{"formula": "Zr5Nb", "sg": "Cmmm", "xc": "r²SCAN", "lightness in the CIE L*a*b* color space": 77, "CIELAB red-green coordinate a*": 3, "color parameter b*": -1, "CIELAB chroma C*": 3}
{"formula": "CeFe₃B₂", "sg": "Cmmm, no. 65", "xc": "r²SCAN", "lightness in the CIE L*a*b* color space": 79, "CIELAB red-green coordinate a*": 1, "color parameter b*": 5, "CIELAB chroma C*": 5}
{"formula": "NaRh₂GeAs", "sg": "I4mm, no. 107", "xc": "r²SCAN", "lightness in the CIE L*a*b* color space": 76, "CIELAB red-green coordinate a*": -2, "color parameter b*": 3, "CIELAB chroma C*": 4}
{"formula": "Mg₆NiIn₃", "sg": "Pnnm, no. 58", "xc": "r²SCAN", "lightness in the CIE L*a*b* color space": 90, "CIELAB red-green coordinate a*": -1, "color parameter b*": 0.00, "CIELAB chroma C*": 1}
{"formula": "MoPd₂Pt₃", "sg": "Cmmm, no. 65", "xc": "r²SCAN", "lightness in the CIE L*a*b* color space": 87, "CIELAB red-green coordinate a*": 1, "color parameter b*": 1, "CIELAB chroma C*": 1}
{"formula": "Cu₄Ag", "sg": "P4/nmm, no. 129", "xc": "r²SCAN", "lightness in the CIE L*a*b* color space": 87, "CIELAB red-green coordinate a*": 2, "color parameter b*": 6, "CIELAB chroma C*": 6}
{"formula": "Al₃Ge", "sg": "Pm3̄m, no. 221", "xc": "r²SCAN", "lightness in the CIE L*a*b* color space": 97, "CIELAB red-green coordinate a*": 0.00, "color parameter b*": 1, "CIELAB chroma C*": 1}
{"formula": "Fe5Ge", "sg": "Cmmm", "xc": "r²SCAN", "lightness in the CIE L*a*b* color space": 78, "CIELAB red-green coordinate a*": 2, "color parameter b*": 2, "CIELAB chroma C*": 3}
{"formula": "Sr3Pd3Zn", "sg": "Cmcm", "xc": "r²SCAN", "lightness in the CIE L*a*b* color space": 75, "CIELAB red-green coordinate a*": 0.00, "color parameter b*": 7, "CIELAB chroma C*": 7}
{"formula": "BaCuZn₄", "sg": "C2/m, no. 12", "xc": "r²SCAN", "lightness in the CIE L*a*b* color space": 84, "CIELAB red-green coordinate a*": -1, "color parameter b*": 1, "CIELAB chroma C*": 1}
{"formula": "YNi6As4", "sg": "P-6m2", "xc": "r²SCAN", "lightness in the CIE L*a*b* color space": 73, "CIELAB red-green coordinate a*": 0.00, "color parameter b*": 3, "CIELAB chroma C*": 3}
{"formula": "Sc₂VNi₉", "sg": "P4/mmm, no. 123", "xc": "r²SCAN", "lightness in the CIE L*a*b* color space": 84, "CIELAB red-green coordinate a*": -4, "color parameter b*": 2, "CIELAB chroma C*": 4}
{"formula": "AcPt₂Si₂", "sg": "P4/nmm, no. 129", "xc": "r²SCAN", "lightness in the CIE L*a*b* color space": 73, "CIELAB red-green coordinate a*": 2, "color parameter b*": 13, "CIELAB chroma C*": 14}
{"formula": "Sc₂Ni₆Al", "sg": "P3̄m1, no. 164", "xc": "r²SCAN", "lightness in the CIE L*a*b* color space": 82, "CIELAB red-green coordinate a*": 1, "color parameter b*": 2, "CIELAB chroma C*": 2}
{"formula": "AsP", "sg": "P2/m, no. 10", "xc": "r2SCAN+rVV10", "lightness in the CIE L*a*b* color space": 70, "CIELAB red-green coordinate a*": 2, "color parameter b*": -3, "CIELAB chroma C*": 4}
{"formula": "Ta₆CrRh", "sg": "I4/mmm, no. 139", "xc": "r²SCAN", "lightness in the CIE L*a*b* color space": 81, "CIELAB red-green coordinate a*": 2, "color parameter b*": 4, "CIELAB chroma C*": 4}
{"formula": "Y₅ZrP₆", "sg": "C2/m, no. 12", "xc": "r²SCAN", "lightness in the CIE L*a*b* color space": 68, "CIELAB red-green coordinate a*": 0.00, "color parameter b*": 1, "CIELAB chroma C*": 1}
{"formula": "Sc₂PdCuGa₄", "sg": "Amm2, no. 38", "xc": "r²SCAN", "lightness in the CIE L*a*b* color space": 79, "CIELAB red-green coordinate a*": 1, "color parameter b*": 4, "CIELAB chroma C*": 4}
{"formula": "Co₂ZnGa₂", "sg": "P4/mbm, no. 127", "xc": "r²SCAN", "lightness in the CIE L*a*b* color space": 77, "CIELAB red-green coordinate a*": -1, "color parameter b*": 7, "CIELAB chroma C*": 7}
{"formula": "WPd₆Cu₅", "sg": "Cmmm, no. 65", "xc": "r²SCAN", "lightness in the CIE L*a*b* color space": 86, "CIELAB red-green coordinate a*": 0.00, "color parameter b*": 3, "CIELAB chroma C*": 3}
{"formula": "WRh6Pt2", "sg": "C2/m", "xc": "r²SCAN", "lightness in the CIE L*a*b* color space": 89, "CIELAB red-green coordinate a*": 0.00, "color parameter b*": 2, "CIELAB chroma C*": 2}
{"formula": "Pd₂AgZn₉", "sg": "P4/mmm, no. 123", "xc": "r²SCAN", "lightness in the CIE L*a*b* color space": 87, "CIELAB red-green coordinate a*": 0.00, "color parameter b*": 4, "CIELAB chroma C*": 4}
{"formula": "Sr₃Mg₃Ga₈", "sg": "Immm, no. 71", "xc": "r²SCAN", "lightness in the CIE L*a*b* color space": 82, "CIELAB red-green coordinate a*": 0.00, "color parameter b*": -3, "CIELAB chroma C*": 3}
{"formula": "Ca₂Pt₂ZnIn₃", "sg": "Cm, no. 8", "xc": "r²SCAN", "lightness in the CIE L*a*b* color space": 76, "CIELAB red-green coordinate a*": 5, "color parameter b*": 1, "CIELAB chroma C*": 5}
{"formula": "NiRh₃Zn₄", "sg": "P4/mmm, no. 123", "xc": "r²SCAN", "lightness in the CIE L*a*b* color space": 78, "CIELAB red-green coordinate a*": 1, "color parameter b*": 1, "CIELAB chroma C*": 2}
{"formula": "DyB2C2", "sg": "P4/mbm", "xc": "r²SCAN", "lightness in the CIE L*a*b* color space": 59, "CIELAB red-green coordinate a*": 19, "color parameter b*": 11, "CIELAB chroma C*": 22}
{"formula": "ThRu2", "sg": "Fd-3m", "xc": "r²SCAN", "lightness in the CIE L*a*b* color space": 81, "CIELAB red-green coordinate a*": 1, "color parameter b*": 1, "CIELAB chroma C*": 2}
{"formula": "Co₂IrPd", "sg": "P4/mmm, no. 123", "xc": "r²SCAN", "lightness in the CIE L*a*b* color space": 86, "CIELAB red-green coordinate a*": -2, "color parameter b*": 3, "CIELAB chroma C*": 4}
{"formula": "Y₅Ni₂Sb", "sg": "I4/mcm, no. 140", "xc": "r²SCAN", "lightness in the CIE L*a*b* color space": 76, "CIELAB red-green coordinate a*": 2, "color parameter b*": 7, "CIELAB chroma C*": 7}
{"formula": "CeRu2Si2", "sg": "I4/mmm", "xc": "r²SCAN", "lightness in the CIE L*a*b* color space": 77, "CIELAB red-green coordinate a*": -5, "color parameter b*": 5, "CIELAB chroma C*": 7}
{"formula": "Ir4CuB3", "sg": "Pmmm", "xc": "r²SCAN", "lightness in the CIE L*a*b* color space": 73, "CIELAB red-green coordinate a*": 2, "color parameter b*": -1, "CIELAB chroma C*": 3}
{"formula": "Sr₆Sb₃O₂", "sg": "I4/mmm, no. 139", "xc": "r2SCAN+rVV10", "lightness in the CIE L*a*b* color space": 51, "CIELAB red-green coordinate a*": -2, "color parameter b*": -7, "CIELAB chroma C*": 7}